amorphous gallium-zinc oxide (5:1 Ga:Zn), O atom (neighbours Ga at 1.86 Å (which has 4 O), Ga at 1.98 Å (5 O), Ga at 2.04 Å (5 O), Ga at 2.28 Å (4 O); 4.73 Å from the defect) at an O vacancy (charge +1; the missing O was bonded to 2 Ga and 1 Zn; nearest metals Ga at 1.7 Å, Ga at 2.5 Å, Zn at 2.8 Å, Ga at 3.4 Å and Ga at 3.6 Å) | DFT-r2SCAN (remark: a learned potential made the glass; it may ionize in a larger cell; this form is never the stable one in HSE06) | net s spin on the atom (in its PAW sphere) 0.009 electrons | net p spin on the atom (in its PAW sphere) 0.041 electrons
hydroxylated (110) face of rutile SnO2 with 4.7 terminal OH and 4.7 bridging OH per nm², reaction O-Sn(NMe2)3* + H2O → O-Sn(NMe2)2(OH)* + HNMe2 (co-reactant's ligand exchange; following O-H* + Sn(NMe2)4 → O-Sn(NMe2)3* + HNMe2; the grafted Sn is bonded to one O and one OH of the surface), 1.29 nm² cell | RPBE//r2SCAN+rVV10 (remark: not checked against measurements; sensitive to the slab's thickness) | adsorption energy before reaction (negative if bound) -0.27 eV | reaction energy (from the separated reactants to the separated products, at the best site found) -0.86 eV | reaction energy (from the separated reactants to the adsorbed products, before desorption) 0.11 eV
SiHF3(ads) → SiF3(ads) + H(ads) on the W(110) surface | RPBE//rev-vdW-DF2 (remark: it probably has a faster way to split; no saddle was found on the path; the top lies below the separated reactants or products) | energy of the proposed path's top relative to the gas-phase reactant 0.11 eV
otherwise H-passivated Si(001)-(2×1) surface, band of the Si-H stretch of SiH2 bonded to two Si (the higher in wavenumber of 2 such; one mode per cell) at the reacting site before the step Cl* + H* → HCl(g) (with both atoms from the first of two neighbouring top atoms that aren't dimerised (SiH-Cl and SiH-H); each site atom also has an outer H), 2.4 nm² cell | DFT-PBEsol (remark: not checked against measurements) | infrared intensity (per cell, field normal to the surface) 2.2 km/mol
ZrCp(NMe2)3 adsorbed on TiN(111), with a full layer of NH in the places of the next N, coverage 0.68 per nm², intact | vdW-DF2 (remark: not checked against measurements; an idealized termination) | adsorption energy (negative if bound) -0.75 eV
gaseous Rh(OAc), name: (acetato)rhodium | ωB97M-V without VV10//ωB97X-D3(BJ) (remark: not checked against measurements) | mean static electronic polarizability 8.68 Å³
amorphous Si2N2O surface terminated with 1.7 NH2, 3.4 OH and 3.4 NH groups per nm², reaction N-H* + SiH4 → N-SiH3* + H2, 1.18 nm² cell | r2SCAN+rVV10 (remark: this method missed its lab check on barriers; its edge-sharing tetrahedra may be unusually reactive; one patch of a glass that a learned potential made; the slab has a lower form) | activation barrier (from the adsorbed state) 1.53 eV | transition-state energy (relative to the separated reactants) 1.23 eV
F-43m InAs host with silicon incorporated at 3.7% of the arsenic lattice positions (6.6×10²⁰ cm⁻³), periodic array of neutral dopants, at the undoped r2SCAN+rVV10 lattice, site symmetry -43m | DFT-r2SCAN (remark: not checked against measurements) | mean nearest-neighbor distance of Si 2.557 Å | displacement of Si from the lattice site 0.00 Å | mean nearest-neighbor distance of the replaced atom in the undoped host 2.634 Å
Ru(0001) with a quarter monolayer of atomic oxygen adsorbed at hcp hollows in a (2×2) arrangement, O atom (in CO; bonded to C) of reacted Cr(CO)6 (split into C5CrO5 (on Ru) and CO (on Ru)), coverage 0.99 per nm² | r2SCAN ΔSCF on r2SCAN+rVV10 geometries (remark: its lab check passed, but had no case like this; other products may be lower) | core-level O 1s binding energy (from the Fermi level, calibrated to one measured line) 531.74 eV
wurtzite AlN co-doped with Zn (4.17% of cation sites) and Ti (4.17% of cation sites), stress-free, one quasi-random Al44Zn2Ti2N48 cell, uniform polarization reversal through the layered hexagonal structure | r2SCAN+rVV10 | volume per cation site (at the transition state) 19.85 Å³ | c/a ratio (at the transition state) 1.303 | calculated band gap (at the transition state) 2.1 eV
isolated system of one neutral tin atom and one neutral cesium atom, lowest electronic state found, relative to the separate atoms | scalar-relativistic Hartree-Fock (remark: not checked against measurements) | interaction energy (0.8 Å apart) 793.5 eV | interaction energy (0.9 Å apart) 507.2 eV | interaction energy (1 Å apart) 327.2 eV | interaction energy (1.1 Å apart) 215.8 eV | interaction energy (1.2 Å apart) 146.6 eV | interaction energy (1.3 Å apart) 102.2 eV
borophosphosilicate glass with three B and two P to 14 Si (modelled as Si28B6P4O75), reaction P-O + H2 → P-H + H-O of one molecule with one P-O bond, at one 1.56 Å bond picked as typical, with the attacked P bonded to 4 O, and the leaving O to 1 P and 1 Si at an angle of 147° to the bond | rev-vdW-DF2 on r2SCAN+rVV10 geometries (remark: the same calculation in r2SCAN+rVV10 missed its lab check on reaction energies; the glass is a bond-switching model) | reaction energy (from the free gas and the empty glass, negative if favourable) 0.15 eV
regular Ga-O bonding site near the all-amorphous interface of HfO2 on InGa3Zn2O8, 2.2 Å into the amorphous InGa3Zn2O8 from interface 1, total charge 0, reaction: Ga-O + NH3 → Ga-NH2 + H-O | r2SCAN+rVV10 (remark: one path at one site in one model; not checked against measurements) | energy of the initial state relative to the neutral site alone and NH3 in the gas -0.03 eV
an isolated pair of neutral Na and Pd atoms, lowest electronic state found, relative to the separate atoms | scalar-relativistic CCSD(T) (remark: not checked against measurements) | interaction energy (2 Å apart) 0.095 eV | interaction energy (2.2 Å apart) -0.674 eV
amorphous indium-gallium oxide (3:1 In:Ga), H atom (neighbours Ga at 1.55 Å (which has 3 O); nearest O at 2.52 and 2.55 Å) at an O vacancy holding one H (charge -1; as H on metal; the missing O was bonded to 1 In and 2 Ga; nearest metals Ga at 1.7 Å, Ga at 1.9 Å, In at 2.0 Å, In at 3.2 Å and Ga at 3.2 Å) | LAK on r2SCAN geometries (remark: such values missed their lab check, which had only other elements; a learned potential made the glass; it may ionize in a larger cell; metals trap two of the electrons, and in HSE06 such forms are almost never as stable as charge +1) | quadrupole coupling C_Q of ²H 0.080 MHz | field-gradient asymmetry η 0.06
amorphous InGaZnO4 of low density (5.53 g/cm³), O atom (bonded to 2 In, 1 Ga and 1 Zn; 3.01 Å from the defect) at an O vacancy holding one H (charge -1; as H on metal; the missing O was bonded to 1 Ga and 3 Zn; nearest metals Zn at 2.0 Å, Ga at 2.2 Å, Zn at 2.5 Å, Zn at 2.5 Å and Zn at 2.7 Å) | DFT-r2SCAN (remark: such values missed their lab check; a learned potential made the glass; it may ionize in a larger cell; metals trap two of the electrons, and in HSE06 such forms are almost never as stable as charge +1) | quadrupole coupling C_Q of ¹⁷O -3.61 MHz | field-gradient asymmetry η 0.88